Simulation summary

Compound	System	Theory	Remark	Mixing energy relative to isostructural SnPtTeSSe$_2$ and SnZrTeSSe$_2$ sheets [meV atom⁻¹]
PtZrSn$_2$Te$_2$S$_2$Se$_4$	two-dimensional crystal	PBE	doubtful: it includes the strain energy of another functional's geometry	26.50